Calculated properties

[GGA-PBEsol] MgCd2SeSTe (#8): incompressibility = 49 GPa
[PET-OMat-S (machine-learned potential)] Cd3Sn3S4Se2 (#156): incompressibility = 56 GPa
[PET-OMat-S (machine-learned potential)] Nb2WMo2 (#139): incompressibility = 226 GPa
[B3LYP] CaInO6I (P312): incompressibility = 91 GPa
[PET-OMat-S (machine-learned potential)] ScGa2AlN4 (P-42m): incompressibility = 160 GPa
[GGA-PBEsol] LaY3In4O12 (#6): incompressibility = 156 GPa
[HSE] LiTi2As3 (#115): incompressibility = 109 GPa
[optB88-vdW] ordered In0.25Ga0.5Al0.25Sb (#111): incompressibility = 41 GPa
[GGA-PBEsol] NbCoIrSi2 (I-4m2): incompressibility = 231 GPa
[PET-MAD-S 1.6 (machine-learned potential)] KBiSeTe (#160): incompressibility = 29 GPa
[GGA-PBEsol] Mn3Zn2Al (#65): incompressibility = 133 GPa
[HISS+SOC] CsK4CuO2S (#123): incompressibility = 28 GPa